Relaxed structures from a DFT study of the reaction SiH4* + F* → SiH3* + HF* on Mo(321) precovered with 10.8 F per nm²

They can include metastable forms and reference structures, such as a clean host or a free molecule. Learned potentials proposed many of the starting structures, and made any amorphous part.

A slab (F12Mo66), relaxed in rev-vdW-DF2 with the first 30 atoms held:
78
Lattice="9.9571 0 0 -1.9914 11.1768 0 0 0 25" pbc="T T F"
Mo 0 0 6
Mo 7.966 1.863 6
Mo 5.974 3.726 6
Mo 3.983 5.588 6
Mo 1.991 7.451 6
Mo 0 9.314 6
Mo 2.987 0.532 6.841
Mo 0.996 2.395 6.841
Mo 8.961 4.258 6.841
Mo 6.97 6.121 6.841
Mo 4.978 7.983 6.841
Mo 2.987 9.846 6.841
Mo 5.974 1.065 7.683
Mo 3.983 2.927 7.683
Mo 1.991 4.79 7.683
Mo 0 6.653 7.683
Mo 7.966 8.516 7.683
Mo 5.974 10.379 7.683
Mo 8.961 1.597 8.525
Mo 6.97 3.46 8.525
Mo 4.978 5.322 8.525
Mo 2.987 7.185 8.525
Mo 0.996 9.048 8.525
Mo -0.996 10.911 8.525
Mo 3.983 0.266 9.366
Mo 1.991 2.129 9.366
Mo 0 3.992 9.366
Mo 7.966 5.854 9.366
Mo 5.974 7.717 9.366
Mo 3.983 9.58 9.366
Mo 6.993 0.801 10.216
Mo 4.996 2.681 10.203
Mo 3.012 4.544 10.211
Mo 1.012 6.398 10.208
Mo -0.971 8.263 10.211
Mo 6.994 10.121 10.219
Mo 0.049 1.299 11.088
Mo 8.007 3.163 11.058
Mo 6.007 5.051 11.083
Mo 4.024 6.894 11.087
Mo 2.045 8.761 11.106
Mo 0.054 10.617 11.102
Mo 5.002 0.017 11.842
Mo 3.003 1.879 11.844
Mo -0.986 5.604 11.832
Mo 0.995 3.736 11.852
Mo 6.969 7.457 11.886
Mo 5.008 9.315 11.892
Mo 5.963 2.299 12.718
Mo 1.945 5.987 12.727
Mo 7.94 9.74 12.735
Mo 7.947 0.444 12.758
Mo 3.978 4.129 12.751
Mo -0.039 7.854 12.75
Mo 1.049 1.175 13.524
Mo 8.94 3.06 13.474
Mo 6.996 4.767 13.462
Mo 3.007 8.613 13.521
Mo 1.029 10.498 13.535
Mo 5.066 6.743 13.671
Mo 8.014 7.166 14.345
Mo 4.012 1.553 14.366
Mo 1.998 3.387 14.358
Mo -0.039 5.241 14.373
Mo 5.931 9.001 14.384
Mo 3.978 10.861 14.377
F 2.957 6.769 14.555
F 1.08 8.709 14.649
F -0.896 10.565 14.628
F 9.056 1.317 14.656
F 5.116 4.881 14.667
F 5.215 7.396 15.639
F 7.509 8.57 15.738
F 5.165 0.812 15.913
F 3.195 2.678 15.896
F 1.17 4.517 15.884
F -0.813 6.39 15.9
F 5.204 10.233 15.894
